First-principles data

[r2SCAN] zirconium disilicide (ZrSi2) [Cmcm, orthorhombic], Bi at the Zr position (Bi(Zr)): Bi Bader charge = 0.41 e, Bi magnetic moment = 0 Bohr magnetons, relaxation volume ΔV_rel = 17.2 Å³, shortest Bi-Si interatomic distance = 2.75 Å